{"formula": "zirconium oxysulfide", "sg": "P213", "case": "selenium-for-sulfur substitution (Se_S), substituted fraction x = 1/8", "xc": "LAK", "remark": "doubtful: it includes the strain energy of another functional's geometry", "substitution energy [eV]": 0.79}
{"formula": "ZnSc2S4", "sg": "Fd-3m", "xc": "GGA-PBEsol", "volume [Å³ per atom]": 20.1}
{"formula": "alpha-bismuth ferrite", "lab value": "ordered moment 3.75 μB (R3c, for Fe)", "xc": "DFT-LDA", "largest spin moment on one atom [μB]": 3.860}
{"formula": "Fe4ZrBaP4", "sg": "C2/m", "case": "(010) surface, 3.8 Å thick film", "xc": "GGA-PBE", "remark": "doubtful", "work function [eV]": 3.74}
{"formula": "Cd3SeTe2", "sg": "I-4m2", "case": "(100) surface, 4.5 Å film", "xc": "GGA-PBEsol", "mean distance to the nearest neighbour [Å]": 2.654, "distance between the film's outermost nuclei [Å]": 2.890, "shortest distance between two atoms [Å]": 2.554}
{"formula": "bcc tantalum", "case": "(110) surface, 11.7 Å thick film", "lab value": "Ta (Im-3m): mean surface energy 2.5 J/m² (at the melting point)", "xc": "GGA-PBE", "surface energy [J/m²]": 2.33}
{"formula": "WC-type niobium nitride", "case": "(11-20) surface, 7.3 Å thick film", "xc": "GGA-PBEsol", "density of states within about 0.2 eV of the Fermi level [states/eV per atom]": 0.570}
{"formula": "aluminum oxychloride", "sg": "Pmmn", "case": "2D sheet, 2L", "xc": "r2SCAN+D3(BJ)", "mean distance to the nearest neighbour [Å]": 2.001, "height between the outermost atoms [Å]": 12.75, "mean spacing of the layers [Å]": 7.769}
{"formula": "GaIn2Te3", "sg": "Immm", "case": "neutral tellurium-on-indium antisite defect (Te_In), pure-element reservoirs, 30-atom supercell", "xc": "MACE-MPA-0 (machine-learned potential)", "formation energy [eV]": 0.83}
{"formula": "AlInGa6Sb6As2", "sg": "Imm2", "xc": "PET-MAD-S 1.6 (machine-learned potential)", "bulk modulus [GPa]": 50}
{"formula": "CdRb2I2Cl2", "sg": "I4/mmm", "xc": "PBE+D3(BJ)", "remark": "doubtful: the cell and its end members may not have kept one structure", "energy of mixing from Rb2CdCl4 and Rb2CdI4 in the I4/mmm structure [meV/atom]": -40.71}
{"formula": "Ti2ZrSrBa2O9", "sg": "P-3m1", "xc": "GGA-PBEsol", "remark": "doubtful", "hole mass (harmonic mean over directions) [m_e]": 1.192}
{"formula": "C15 Ni2Sc", "xc": "r2SCAN meta-GGA", "density of states within about 0.4 eV of the Fermi level [states/eV per atom]": 0.759}
{"formula": "AlGa2In2P5", "sg": "Cm", "xc": "PET-OMat-S (machine-learned potential)", "shear modulus (Hill average) [GPa]": 39.93, "Young's modulus (Hill average) [GPa]": 100.5, "Poisson's ratio (Hill average)": 0.258, "Vickers hardness (empirical estimate) [GPa]": 6.029, "longitudinal speed of sound in a polycrystal [km/s]": 5.539, "transverse speed of sound in a polycrystal [km/s]": 3.163}
{"formula": "GaInBAs3", "sg": "P3m1", "case": "selenium-for-arsenic substitution (Se_As) (next to 3 B and 1 Ga), substituted fraction x = 1/12", "xc": "GGA-PBE", "substitution energy [eV]": -0.43}
{"formula": "MoW2S6", "sg": "Cm", "case": "2D sheet, 3L", "xc": "DFT-LDA", "remark": "doubtful", "ionization energy [eV]": 5.46}